{"formula": "palladium gold oxide PdAuO2", "sg": "C2/m", "case": "wavelength: 633, thickness: 10", "xc": "DFT-r2SCAN", "average interband ε2 from 800 to 2500 nm": 22.0}
{"formula": "Li4Ca2MgSi2N6", "sg": "C2/m", "xc": "DFT-r2SCAN", "average volume per atom [A^3/atom]": 10.7}